Simulation summary

compound & space group & case & functional & surface energy [J m⁻²] \\
\hline
Nb$_3$S$_6$Ti & P6$_3$/mcm & (0001) slab & r2SCAN+rVV10 & 1.17 \\
F$_6$Mg$_2$Pd & P4$_2$/mnm & (110) slab & DFT (r2SCAN) & 0.69 \\
potarite (HgPd) & - & (110) slab & DFT (r2SCAN) & 0.89 \\
Ba$_2$NiP$_2$Rh & Cmc2$_1$ & (100) slab & DFT (r2SCAN) & 0.56 \\
Cl$_4$In$_3$K & R3m & (21$\bar{3}$1) slab & r2SCAN+rVV10 & 0.27 \\
MoN$_3$TiV & R3 & (21$\bar{3}$1) slab & DFT (r2SCAN) & 3.18 \\
Al$_2$O$_6$W & P321 & (10$\bar{1}$1) slab & DFT (r2SCAN) & 1.06 \\
Ga2Nb5N4 & P-6m2 & (10-10) surface & DFT (r2SCAN) & 1.92 \\
P$_4$SiSr$_4$ & P$\bar{4}$3n & (110) slab & r2SCAN+rVV10 & 1.23 \\
RuSeS & Pmn21 & (110) surface & DFT (r2SCAN) & 0.93 \\
N$_3$ScTi$_5$ & Pmn2$_1$ & (211) slab & DFT (r2SCAN) & 2.38 \\
Cs2HfTe3 & Cmcm & (310) surface & r2SCAN+rVV10 & 0.29 \\